First-principles data

DFT-HSE06 run on (10-10) Pb3Sn3S2Se4 surface (P-3m1, #164), 7.3 Å film finished: ionization energy = 5.22 eV
DFT-r2SCAN run on ordered Zr0.5Ti0.5O2 (Pmc21, #26) finished: mean distance from Zr to its 6 nearest neighbours = 2.092 Å
optB88-vdW run on Sc4Rh2CoZn (R-3m, #166), La_Sc center (next to 1 Co, 4 Rh, 6 Sc and 3 Zn), 1 in 16 (remark: doubtful: it includes the strain energy of another functional's geometry) finished: substitution energy = 1.46 eV
DFT (LDA) run on Ta2NbW6Al3 (Immm, #71) (remark: doubtful: it includes the strain energy of another functional's geometry) finished: formation energy = 0.14 eV/atom
PET-OMat-S (machine-learned potential) run on Cu2Rh2Al7 (C2/m, #12) finished: shear modulus (Hill average) = 55.57 GPa, Young's modulus (Hill average) = 144.2 GPa, highest zone-centre vibration of the computed cell = 394.1 cm⁻¹, Poisson's ratio (Hill average) = 0.297, longitudinal speed of sound in a polycrystal = 5.954 km/s, transverse speed of sound in a polycrystal = 3.198 km/s
PET-OMat-S (machine-learned potential) run on ordered Hf2.5Zr0.5Fe4In (C2/m, #12) finished: formation energy = -0.19 eV/atom
PET-MAD-S 1.6+D3(BJ) (machine-learned potential) run on ordered InAs0.125P0.25Sb0.625 (Cm, #8) finished: volume = 31.1 Å³/atom
DFT-r2SCAN run on HfTiMoNi, (110) thin film, about 9 Å thick finished: density of states within about 0.2 eV of the Fermi level = 0.798 states/eV per atom